DFT results

(101) surface of α-cristobalite SiO$_{2}$ with 4.9 Q³ silanols per nm², reaction O-H* + NbCl5 → O-NbCl4* + HCl (first ligand exchange), 1.63 nm² cell; transition-state theory on rev-vdW-DF2//r²SCAN+rVV10 (remark: r2SCAN+rVV10 missed its lab check on barriers); log10 of the rate of crossing the barrier in s⁻¹ (from the gas at 1 Torr, per free site, 100 °C): 4.5; log10 of the rate of crossing the barrier in s⁻¹ (from the gas at 1 Torr, per free site, 200 °C): 3.5; log10 of the rate of crossing the barrier in s⁻¹ (from the gas at 1 Torr, per free site, 300 °C): 2.9; log10 of the rate of crossing the barrier in s⁻¹ (from the gas at 1 Torr, per free site, 400 °C): 2.4; log10 of the rate constant of crossing the barrier in s⁻¹ (from the adsorbed state, 100 °C): 5.8; log10 of the rate constant of crossing the barrier in s⁻¹ (from the adsorbed state, 200 °C): 7.2
Si(100)-2×1 with the dangling bond of every dimer atom saturated by one Cl, etch step (*Si)2(*SiCl)SiCl + HCl(g) → (*Si)2SiCl2 + *SiHCl (HCl breaking the Si-Si dimer bond; biaxially strained by +2%), 1.23 nm² cell; transition-state theory on HSE06-D3(BJ)//r²SCAN+rVV10 with a ωB97M-V cluster correction (remark: r2SCAN+rVV10 missed its lab check on barriers; a lower path may exist); log10 of the rate of crossing the barrier in s⁻¹ (from the gas at 1 Torr, per free site, 25 °C): -26.0; log10 of the rate of crossing the barrier in s⁻¹ (from the gas at 1 Torr, per free site, 250 °C): -13.7; log10 of the rate of crossing the barrier in s⁻¹ (from the gas at 1 Torr, per free site, 600 °C): -7.0; log10 of the rate constant of crossing the barrier in s⁻¹ (from the adsorbed state, 25 °C): -19.9